Calculated properties

According to r²SCAN on r²SCAN+rVV10 geometries, a surface Ga atom (bonded to 2 As, and to 2 O of the adsorbate; 0.3 Å below the adsorbate-free surface's top heavy atom) beside intact adsorbed RuO4 on bare GaAs(110) (coverage 0.74 per nm²) (remark: partly dissociated, with a bond stretched by over 18%; a bond of the surface opens) has a ground-state Bader charge of Ga of 1.16 e and a Bader charge of Ga with the core hole (hole charge included) of 1.25 e.